Formula & Symmetry & Functional & Shear modulus μ [GPa] & Young's modulus E [GPa] & Poisson ratio (ν) & Crystal density [g/cm^3] & Incompressibility K [GPa] & AU \\
\hline
La2Pt3Al4Si2 & Cmmm & r2SCAN & 49.2 & 130 & 0.32 & 7.96 & 119 & 0.09 \\